Computed values

optPBE-vdW predicts that CaTlInBr2Cl2 (Cm) has a harmonic mean of the directional hole effective masses of 1.198 mₑ and a CaTlInBr4–CaTlInCl4 mixing energy (Cm endmembers as reference) of 2.497 meV atom⁻¹. LAK predicts that Pb2SnSTeSe (Imm2, #44) has a harmonic mean of the directional hole effective masses of 0.260 mₑ. mBJ gives SrAl2Te4 (P4/nbm, #125) a harmonic mean of the directional hole effective masses of 0.636 mₑ. DFT-LDA gives KRb2TeF (P4/mmm, #123) a harmonic mean of the directional hole effective masses of 0.547 mₑ. TASK gives Al4Se3S3 (Cm, #8) (remark: doubtful) a harmonic mean of the directional hole effective masses of 0.749 mₑ. r2SCAN+D3(BJ)-ATM gives YLuGa2Te6 (Cm, #8) a harmonic mean of the directional hole effective masses of 0.350 mₑ and a LuGaTe3–YGaTe3 mixing energy (Cmc21 endmembers as reference) of 0.414 meV atom⁻¹. DFT-LDA predicts that CdMg2S2O (Cm, #8) has a harmonic mean of the directional hole effective masses of 0.401 mₑ and a CdMg2O3–CdMg2S3 mixing energy (P3m1 endmembers as reference) of 55.48 meV atom⁻¹. DFT (r2SCAN) gives Sr2MnWO6 (I4/m, #87) (remark: not the ground state; doubtful) a harmonic mean of the directional hole effective masses of 0.795 mₑ.